First-principles data

MgZnO2(11-20) surface (P3m1), 8.2 Å film | PBE+D3 | electron affinity χ: 3.55 eV
InF3 (R-3c), Pb_In, 1 in 8 | HSE06@PBE | calculated largest energy gap near the Fermi level: 3.133 eV | calculated energy separation between the highest filled and lowest empty states: 1.112 eV | M_tot per cell: 0.990 μB | largest single-site spin moment (m_max): 0.290 μB [observed: undoped InF3 (R-3c): band gap = 8.2 eV]
Ge3Si13 (Cm), neutral Ge vacancy (next to 3 Ge and 1 Si), 32-atom cell, Ge-rich | PBE (remark: doubtful: it includes the strain energy of another functional's geometry) | energy of formation: 2.27 eV
SnGeSi6O16 (C2) | MACE-MPA-0 (machine-learned potential) | highest Γ-point phonon frequency of the simulation cell: 1187 cm-1